DFT results

1. vacant oxygen site near the boundary between the HfO₂ overlayer and indium-terminated InP(001), 1.2 Å into the amorphous HfO2 from interface 1, the upper cation-terminated (001) face of InP against HfO2, at a site bonded to 2 Hf + 1 In, Fermi level at the VBM of InP, against O2 molecules: HSE06 (remark: one site in one model; not checked against measurements) ΔEf, charge state +1 3.36 eV, ΔEf, charge state 0 4.37 eV
2. Ga-on-As substitution close to the Al₂O₃/In₀.₅Ga₀.₅As(001) interface, In₀.₅Ga₀.₅As cation-terminated, 7.9 Å into the In0.5Ga0.5As from interface 2, the lower cation-terminated (001) face of In0.5Ga0.5As against Al2O3, at a site bonded to 2 Ga + 2 In, Fermi level at the VBM of In0.5Ga0.5As, against α-Ga and grey As: HISS (remark: one site in one model; a hybrid's energy for a metal is a doubtful reference; not checked against measurements) ΔEf, charge state +1 2.47 eV, ΔEf, charge state 0 2.50 eV, ΔEf, charge state -1 3.02 eV, ΔEf, charge state -2 3.95 eV
3. NH₂ adsorbed on Cl-precovered Ru(0001) with 5.9 Cl atoms per nm², supercell area of 1.02 nm²: optB88-vdW//rev-vdW-DF2 (remark: the same calculation in rev-vdW-DF2 missed its lab check on clean surfaces) formation energy with NH₃(g) and H₂(g) as reference states -0.57 eV, change in adsorbate binding energy from the clean surface (positive = weakened, negative = strengthened) 0.16 eV
4. Si_C near the nitrided SiO₂/4H-SiC(11-20) heterointerface, 6.8 Å into the 4H-SiC from interface 2, at a site bonded to 4 Si, Fermi level at the VBM of 4H-SiC, against Si and graphite: HSE06 (remark: one site in one model; not checked against measurements) ΔEf, charge state +2 4.05 eV, ΔEf, charge state +1 3.92 eV, ΔEf, charge state 0 4.22 eV